Calculated properties

In4AlPAs4 (I-4m2), (100) surface, 4.2 Å film
functional: DFT (r2SCAN)
ionization energy: 5.4 eV

SnGeSi$_4$ (I-4m2), (100) surface plane, 4.0 Å thick hydrogen-passivated film
functional: hybrid DFT (HSE06)
ionization energy: 5.1 eV

Y$_2$ScAlO$_6$ (P2$_1$/c), (010) surface plane, d$_{slab}$ = 5.5 Å
functional: HSE12
ionization energy: 7.0 eV

Mg$_3$S$_2$Se (Cc), (010) surface plane, d$_{slab}$ = 6.1 Å
functional: LAK
ionization energy: 6.3 eV

Ga$_3$Al$_2$P$_3$Sb$_2$ (Imm2), (100) surface plane, d$_{slab}$ = 4.0 Å
functional: DFT (r2SCAN)
ionization energy: 5.7 eV

InBiS (C2/m), 2D sheet, 5-layer-thick film
functional: HSE06+D3
ionization energy: 5.1 eV

tetragonal NaAlH$_4$, (101) surface plane, d$_{slab}$ = 13.5 Å
functional: r²SCAN+D3(BJ)-ATM
ionization energy: 5.9 eV

SrBi2O6 (P63/mcm), (10-11) surface, 8.8 Å film
functional: DFT-PBEsol
ionization energy: 7.2 eV

KNaZnSe2 (C2/c), (001) surface, 8.1 Å film
functional: r²SCAN+D3(BJ)
ionization energy: 4.8 eV

MgZn2N2 (P-3m1), (11-20) surface, 5.0 Å film
functional: DFT (r2SCAN)
ionization energy: 4.9 eV

CdSiPAs (Cc), (010) surface plane, d$_{slab}$ = 12.2 Å
functional: PBEsol+D3
ionization energy: 5.3 eV

Ba$_2$MgH$_6$ (Fm-3m), (111) surface plane, d$_{slab}$ = 13.8 Å
functional: hybrid DFT (HSE06)
ionization energy: 4.3 eV